Calculated properties

With r²SCAN + Boltzmann transport with electron-phonon scattering, we obtain for Hg3Tl [Pm-3m] (remark: this method missed its lab check on Hall coefficients for a constant mean free path; the phonons aren't converged) a low-field Hall coefficient R0 at T = 295 K of -4.84 ×10⁻¹⁰ m³/C and a 295 K carrier Hall mobility (phonon scattering only) of 15 cm²/(V s).
Calculations on adsorbed Al(CH3)2 on Al/Rh-terminated RhAl(110) with rev-vdW-DF2 yield a total net Bader charge summed over the adsorbate atoms of 0.81 e, a work function change upon adsorption at one adsorbate per 1.01 nm² of -0.46 eV and a top harmonic vibrational frequency of the adsorbed species of 3027 cm⁻¹.
With PBEsol ΔSCF on r²SCAN+rVV10 geometries, we obtain for a Si atom (bonded to 2 N and 2 C) of intact adsorbed SiMe2(NMe2)2 on amorphous Al2O3 bearing 7.2 OH groups per square nanometer (coverage 0.90 per nm²) (remark: not checked against measurements; one small patch, and a learned potential made the glass; the surface is metastable, as it has a lower form) a change in Si 2p3/2 binding energy from that of Si bonded to 2 N and 2 C in bis(dimethylamino)dimethylsilane (BDMADMS) vapour of 0.92 eV.
With LAK on r²SCAN geometries, we obtain for a Ga atom (neighbours O at 1.82, 1.84, 1.86 and 1.88 Å; nearest metal Zn at 2.80 Å; 2.32 Å from the defect) at an O vacancy (charge +1; the missing O was bonded to 1 Ga and 3 Zn; nearest metals Zn at 1.4 Å, Zn at 2.1 Å, Zn at 2.2 Å, Ga at 2.3 Å and Zn at 3.4 Å) in amorphous gallium-zinc oxide (1:5 Ga:Zn) (remark: a learned potential made the glass; this form is never the stable one in HSE06) a spin-up minus spin-down s-electron count in the atomic PAW sphere of -0.003 electrons, a spin-up minus spin-down p occupancy of the atom's PAW sphere of -0.004 electrons and an on-site d spin population (PAW sphere) of 0.001 electrons.
With LAK on r²SCAN geometries, we obtain for an O vacancy (charge +1; the missing O was bonded to 1 In and 2 Zn; nearest metals Zn at 2.1 Å, Zn at 2.2 Å, In at 2.2 Å, Zn at 3.5 Å and In at 5.0 Å) in low-density non-crystalline InGaZnO4 (mass density 5.24 g/cm³) (remark: not checked against measurements; a learned potential made the glass; this form is never the stable one in HSE06) a standard deviation of the full EPR spectrum due to In, Ga and H hyperfine splittings of 384.5 mT, a residual In, Ga and H hyperfine-induced ESR width without the dominant nucleus (SD of the full spectrum about its centre) of 31.3 mT and a spin participation ratio (as a fraction of a cell of about 170 atoms) of 0.046.
Calculations on polar orthorhombic HfO2 (space group 29) with a cation-site Ti fraction of 6.25% (clamped to the polar phase's (111) plane at 0% biaxial strain, in its own lowest orientation, one quasi-random Hf30Ti2O64 cell) with HSE06 on r²SCAN+rVV10 geometries (remark: not checked against measurements) yield a calculated bandgap (counting any defect levels) of 4.7 eV.
With HSE06 on r²SCAN geometries, we obtain for a Ga atom (bonded to 4 O at 1.81 to 1.90 Å) (the higher in coupling of 2 such) in amorphous In-Ga oxide (In:Ga = 3:1) (defect-free, quenched sample 2) (remark: such values missed their lab check; a learned potential made the glass) a ⁷¹Ga C_Q of 16.5 MHz.
Calculations on [WO2F2(H2O)2](aq) (octahedral, singlet) with B3LYP-D4/C-PCM with 12 explicit outer waters yield a W–F bond length (avg.) of 1.915 Å, a d_avg(W=O) of 1.739 Å, a mean W–O(water) bond distance of 2.222 Å, a no. of H-bonds donated to outer H₂O of 4 and a nHB accepted from outer-shell waters of 3.
Calculations on RuO2* on Ru(10-11) with r²SCAN+rVV10//rev-vdW-DF2 (remark: the same calculation in rev-vdW-DF2 missed its lab check on binding energies) yield a free energy of adsorption with harmonic vibrational contributions at 200 °C and 10 Pa of -5.38 eV, a free energy of adsorption with harmonic vibrational contributions at 300 °C and 10 Pa of -5.10 eV and a free energy of adsorption with harmonic vibrational contributions at 400 °C and 10 Pa of -4.82 eV.
Calculations on an O atom (bonded to 2 In and 2 Zn; 2.58 Å from the defect) at an O vacancy (charge +2; the missing O was bonded to 2 In and 1 Zn; nearest metals Zn at 2.2 Å, In at 2.3 Å, In at 2.7 Å, Zn at 3.2 Å and In at 3.3 Å) in amorphous oxide with a metal composition of In:Ga:Zn = 5:1:3 with HSE06 on r²SCAN geometries (remark: such values missed their lab check; a learned potential made the glass) yield a ¹⁷O quadrupolar coupling constant C_Q of 3.76 MHz.
With harmonic transition-state theory on RPBE//rev-vdW-DF2, we obtain for the reaction Mo(PhEt)2* → Mo(cyclo[C(CHCH3)CHCHCHCHCH])(PhEt)* + H* on Mo(110) precovered with 1.1 PhEt per nm² (1.75 nm² cell, PhEt: ethylbenzene) (remark: may be too fast, as any rise to the separated fragments isn't counted; the reactant is unbound in this method, so this means little) a log₁₀ of the forward rate constant kf (s⁻¹) at 200 °C of 10.8, a log₁₀ of the forward rate constant kf (s⁻¹) at 300 °C of 11.2 and a log₁₀ of the forward rate constant kf (s⁻¹) at 400 °C of 11.5.
Experimentally, Si (Fd-3m) has a defect level below the conduction band of 0.32 eV (for Ba, donor) and a defect level above the valence band of 0.5 eV (for Ba, acceptor). With r²SCAN with HSE06 band edges, we obtain for substitutional barium (Ba_Si) in Si (remark: not converged with the cell's size) a donor level (+/0) above Ev of 0.55 eV, a donor level (+/0) below Ec of 0.60 eV, an acceptor level (0/-) above Ev of 0.83 eV and an acceptor level (0/-) below Ec of 0.31 eV.
Calculations on an unsupported (110) film with a thickness of 3.98 nm, made of Ta [Im-3m] (17 atomic layers, 300 K, current along [1-1-1]) with PBEsol on rescaled r²SCAN geometries (remark: not checked against measurements) yield a ballistic conductance per unit width at E − EF = -0.2 eV of 82.4 G₀/nm, a ballistic conductance per unit width at E − EF = -0.1 eV of 78.1 G₀/nm, a ballistic conductance per unit width at E − EF = +0.1 eV of 69.2 G₀/nm and a ballistic conductance per unit width at E − EF = +0.2 eV of 66.4 G₀/nm.
Calculations on Ni(CO)2* on the Ni-terminated δ-Ni2Si(100) surface (axes b < a < c) with r²SCAN+rVV10//rev-vdW-DF2 (remark: the same calculation in rev-vdW-DF2 missed its lab check) yield a formation energy relative to Ni(s), CH4(g), H2O(g) and H2(g) of 2.61 eV.
Calculations on the tantalum adatom on graphene with r²SCAN+rVV10 (remark: this method missed its lab check on barriers) yield a lowest hopping diffusion barrier of 0.618 eV.
Calculations on B33 HfNi [Cmcm] (r2SCAN structure, axes a < c < b) with PBEsol + Boltzmann transport with a constant mean free path (remark: the same calculation in r2SCAN missed its lab check) yield an apparent carrier concentration from the magnitude of the mean Hall coefficient at 295 K of 16.0 ×10²² cm⁻³ and a Hall mobility at 295 K normalized to a 1 nm mean free path of 0.278 cm²/(V s).